compound	space group	system	functional	remark	VBM depth below vacuum [eV]
chromatite (calcium chromate)	-	(110) facet, 10.4 Å thick	MS2	doubtful	7.62
CaBGeP	-	slab model of the (100) surface, approximately 8 Å thick, indexed in the ordered unit cell, with Zr on the outermost Ge sites	DFT-PBE	-	3.24
(11-20)-oriented rhombohedral aluminum carbide surface	-	5.0 Å thick	DFT-PBEsol	-	4.71
(11-20)-oriented ordered Cd₀.₅Hg₀.₅S surface	P3m1, trigonal	4.2 Å thick	HSE06@PBE	-	6.57
AgBiAsI	R3m	(11-20) surface, 10.4 Å film	HSE06+D3(BJ)	doubtful: the cells may differ in a second way, such as a distortion that only some of them made, so their differences needn't come from the stated change	5.53
(11-20)-oriented Na₃ClI₂ surface	P-3m1, trigonal	8.8 Å thick	BLYP	-	5.38
(010)-oriented PbCl2-type barium chloride surface	-	7.0 Å thick	DFT-r2SCAN	-	7.30
(100)-oriented ordered In₀.₄Ga₀.₂Al₀.₄Sb surface	Imm2, orthorhombic	6.8 Å thick	DFT (LDA)	-	4.96